Calculated properties

r²SCAN run on Hf4CN3 in C2/m, neutral vacant carbon site (Va_C), calculated in a cell of 48 atoms finished: density of states within about 0.4 eV of the Fermi energy = 0.272 states/eV per atom
HSE run on YNbN2 in Pnma, neutral N vacancy (next to 2 Nb), 32-atom cell finished: density of states within about 0.4 eV of the Fermi energy = 0.256 states/eV per atom
rVV10 run on ZrHf3S7Te in P3m1, arsenic-on-sulfur substitution (As_S) (site 4 of 7), 1 of 28 replaced finished: density of states within about 0.4 eV of the Fermi energy = 0.200 states/eV per atom
GGA-PBEsol run on AlPtCaSr in R3m, gold-on-platinum substitution (Au_Pt), x_Au = 14.3% finished: density of states within about 0.4 eV of the Fermi energy = 0.779 states/eV per atom
r²SCAN+SOC run on InSrBa2 in P4mm, neutral carbon interstitial (C_i), calculated in a cell of 32 atoms finished: density of states within about 0.4 eV of the Fermi energy = 1.038 states/eV per atom
r²SCAN run on Mo4V19ZrSi8 in I-4m2 finished: density of states within about 0.4 eV of the Fermi energy = 1.007 states/eV per atom
GGA-PBEsol run on AlCu5Pt6 in C2/m, manganese-on-copper substitution (Mn_Cu) (site 3 of 3), 1 of 15 replaced finished: density of states within about 0.4 eV of the Fermi energy = 0.588 states/eV per atom, near-EF spin polarization = 5.24 %, total spin magnetic moment of the cell = 4.109 μ_B, maximum site-projected spin moment = 3.468 μ_B
HSE run on Au2Ti3Zr3 in Pmm2 finished: density of states within about 0.4 eV of the Fermi energy = 0.657 states/eV per atom
r²SCAN run on Ti2IrRh9 in P4/mmm, neutral Rh vacancy (site 4 of 4), 48-atom cell finished: density of states within about 0.4 eV of the Fermi energy = 0.890 states/eV per atom
r²SCAN+D3(BJ) run on Nb2TiSnS8 in C2 finished: density of states within about 0.4 eV of the Fermi energy = 0.434 states/eV per atom
DFT-LDA run on V2Te in P4/nmm, bromine-on-tellurium substitution (Br_Te), 1 of 8 replaced finished: density of states within about 0.4 eV of the Fermi energy = 0.861 states/eV per atom
GGA-PBEsol run on RuBaSbO6 in P312 (remark: doubtful: the moment doesn't fit the electron count, so bands are partly filled on this k-mesh) finished: density of states within about 0.4 eV of the Fermi energy = 0.287 states/eV per atom, near-EF spin polarization = 64.48 %, maximum site-projected spin moment = 1.858 μ_B
vdW-DF-cx run on Zn6Sr5 in C2/m, magnesium-on-zinc substitution (Mg_Zn) (site 3 of 3), 1 of 18 replaced finished: density of states within about 0.4 eV of the Fermi energy = 0.818 states/eV per atom
r²SCAN-L run on Mg2TaPd9 in P4/mmm, neutral Pd vacancy (site 3 of 4), 24-atom cell finished: density of states within about 0.4 eV of the Fermi energy = 0.638 states/eV per atom
DFT-LDA run on Mo2Ti2NbS10 in Cm finished: density of states within about 0.4 eV of the Fermi energy = 0.542 states/eV per atom
GGA-PBEsol run on Ir3Ru in Pm-3m finished: density of states within about 0.4 eV of the Fermi energy = 0.884 states/eV per atom
r²SCAN+SOC run on ScTe in P63/mmc, antimony-on-scandium substitution (Sb_Sc), 1 of 16 replaced finished: density of states within about 0.4 eV of the Fermi energy = 0.671 states/eV per atom
GGA-PBEsol run on AgPtNb6 in Pm-3, copper-on-platinum substitution (Cu_Pt), 1 of 4 replaced finished: density of states within about 0.4 eV of the Fermi energy = 1.045 states/eV per atom
GGA-PBEsol run on Al3Ru2 in I4/mmm, silver-on-aluminum substitution (Ag_Al) (next to 6 Al and 8 Ru), 1 of 15 replaced finished: density of states within about 0.4 eV of the Fermi energy = 0.364 states/eV per atom
HSE12s run on Al8Mo3 in C2/m finished: density of states within about 0.4 eV of the Fermi energy = 0.080 states/eV per atom
HSE03 run on InPdHf in P31m, mercury-on-indium substitution (Hg_In), 1 of 9 replaced finished: density of states within about 0.4 eV of the Fermi energy = 0.360 states/eV per atom
vdW-DF run on Ga2CaSr2Ge2 in Immm, neutral calcium on the strontium site (Ca_Sr), calculated in a cell of 35 atoms finished: density of states within about 0.4 eV of the Fermi energy = 0.298 states/eV per atom
HSE run on GaZr4Sb in P4/mcc, neutral vacant gallium site (Va_Ga), calculated in a cell of 24 atoms finished: density of states within about 0.4 eV of the Fermi energy = 0.473 states/eV per atom
r²SCAN run on CoPdGe in P-62m, neutral vacant germanium site (Va_Ge) (next to 3 Co, 2 Ge and 6 Pd), calculated in a cell of 27 atoms (remark: not the ground state) finished: density of states within about 0.4 eV of the Fermi energy = 0.452 states/eV per atom, near-EF spin polarization = -47.81 %, maximum site-projected spin moment = 1.877 μ_B